{"formula": "Zn4CaSi3", "sg": "P4/mmm", "xc": "PBEsol", "density of electronic states g(E) within roughly 0.4 eV on either side of the Fermi level [states/eV per atom]": 0.213, "G_Hill [GPa]": 29.05, "Young's modulus (Voigt–Reuss–Hill average) [GPa]": 77.74, "elastic stiffness c11 [GPa]": 105.0, "elastic stiffness c12 [GPa]": 61.10, "elastic stiffness c13 [GPa]": 68.10}
{"formula": "ordered BaIn0.5Ga1.5", "sg": "Fmmm", "case": "point defect Va_Ga⁰ (site 2 of 2), periodic cell with 24 atoms", "xc": "r2SCAN", "density of electronic states g(E) within roughly 0.4 eV on either side of the Fermi level [states/eV per atom]": 0.559}
{"formula": "Ga3Ni4Ge", "sg": "R3", "case": "point defect Ga_Ni⁰ (next to 6 Ga, 1 Ge and 6 Ni), periodic cell with 32 atoms", "xc": "HSE06", "density of electronic states g(E) within roughly 0.4 eV on either side of the Fermi level [states/eV per atom]": 0.244}
{"formula": "AgAu3La4", "sg": "Pm", "xc": "r2SCAN+SOC", "density of electronic states g(E) within roughly 0.4 eV on either side of the Fermi level [states/eV per atom]": 0.822}